r2SCAN+rVV10 run on SrCaAu2As2 in P-3m1 finished: shear elastic modulus = 37 GPa, modulus of elasticity = 94 GPa
GGA-PBEsol run on MnCo3 in Pm-3m finished: calculated density = 9.47 g/cm^3, formation energy with respect to competing phases = 69 meV per atom, density of states at the Fermi energy = 1.35 per eV per atom
r2SCAN+U run on MnVO4 in Imma finished: formation energy per atom = -2.20 eV per atom
PBEsol+DMFT at 600 K with a fixed double counting run on Fe5Co3Ni2 in P2/m finished: smaller of the magnetic-ion shares of the valence and conduction band edge states in DMFT, taken as 0 when no gap exists or a wide band sets it = 0.00 %, mean long-time local moment on iron in dynamical mean-field theory = 2.37 μB